DFT results

[GGA-PBEsol] Sc3FeC4 (scandium iron carbide) in Immm, #71, (010) surface, film 4.3 angstroms in thickness: surface energy = 2.55 J/m2
[SevenNet-0 (machine-learned potential)] Rh4CoAl5 in P4/mmm, (110) surface, 8.3 Å film: surface energy = 1.86 J/m2
[r2SCAN+SOC] ScZrN2 (scandium zirconium nitride) in P4/mmm, #123, (110) surface, film 9.0 angstroms in thickness: surface energy = 1.50 J/m2
[optB86b-vdW] intermetallic TiCu2 in P6/mmm, #191, (10-10) surface, film 7.3 angstroms in thickness (remark: doubtful: it includes the strain energy of another functional's geometry): surface energy = 2.31 J/m2
[HSE] intermetallic HfPd2Ag in P4/mmm, #123, (110) surface, film 4.8 angstroms in thickness (remark: doubtful: it includes the strain energy of another functional's geometry): surface energy = 1.34 J/m2
[HSEsol] Sc6GeSe2S3 in C2/m, #12, (010) surface, film 16.8 angstroms in thickness (remark: doubtful: it includes the strain energy of another functional's geometry): surface energy = 1.00 J/m2
[LDA] intermetallic YRuRhSn in F-43m, #216, (110) surface, film 6.9 angstroms in thickness (remark: doubtful: it includes the strain energy of another functional's geometry): surface energy = 1.78 J/m2
[GGA-PBEsol] NiHfAs2 in Pnma, (001) surface, 13.0 Å film: surface energy = 1.56 J/m2
[HSE] intermetallic Ta3W in R-3m, #166, (0001) surface, film 5.6 angstroms in thickness (remark: doubtful: it includes the strain energy of another functional's geometry): surface energy = 3.25 J/m2
[r²SCAN] Pd4Ag in Immm, (001) surface, 6.9 Å film: surface energy = 1.79 J/m2
[SevenNet-0 (machine-learned potential)] B2 AuTm, (110) surface, film 7.5 angstroms in thickness: surface energy = 0.76 J/m2
[vdW-DF-cx] AgS2 (silver sulfide) in Pa-3, #205, (001) surface, film 15.3 angstroms in thickness: surface energy = 0.51 J/m2
[HSE] NiLaSiN in P4/nmm, #129, (100) surface, film 5.7 angstroms in thickness (remark: doubtful: it includes the strain energy of another functional's geometry): surface energy = 1.58 J/m2
[rigid-ion Morse (force field)] Ca2Ge3O8 in C2/m, #12, (110) surface, film 10.3 angstroms in thickness: surface energy = 1.30 J/m2
[HSEsol+SOC] intermetallic CaTi2Ir2 in I4/mmm, #139, (100) surface, film 6.3 angstroms in thickness (remark: doubtful: it includes the strain energy of another functional's geometry): surface energy = 1.91 J/m2
[r²SCAN] GaInCu2Se2Te2 in C2, #5, (100) surface, film 11.8 angstroms in thickness: surface energy = 0.62 J/m2